Crystal, Symmetry, Case, Functional, Theoretical bandgap [eV]
gallium(II) sulfide, -, "freestanding sheet, +3% equibiaxial in-plane strain", PBE0@PBE, 3.26
ordered GaAl0.5In0.5Se3, Cm, -, B3LYP, 1.42